Simulation summary

monoclinic PdAgF4 in C2/c | r²SCAN shifted to the HSE06 gap | real part of the refractive index at 589 nm with the electric field 12° off the b axis 2.53 | 589 nm refractive index along an indicatrix axis inclined at 33° to a 2.89 | RI at 589 nm (9° from the c axis) 3.18
rhombohedral CuCo3 in R-3m | DFT (r2SCAN) | unscreened Drude ħω_p 7.14 eV | minimum principal-axis bare plasma energy ħω_p,min 6.57 eV | ħω of the lowest plasmon 11.86 eV | −ε′/ε″ (633 nm) 0.51 | solar absorptance at zero transmittance 30 % | luminous transmittance T_lum for a 10 nm thin film 23 %
hexagonal Al3LuC3 in P6_3/mmc | DFT (r2SCAN) | mean Bader effective charge Q_B of Lu 1.82 e | mean Bader effective charge Q_B of Al 2.35 e | mean Bader effective charge Q_B of C -2.96 e
trigonal RuCoCaO6 in P312 | r²SCAN+U | net magnetization 0.0 μ_B/atom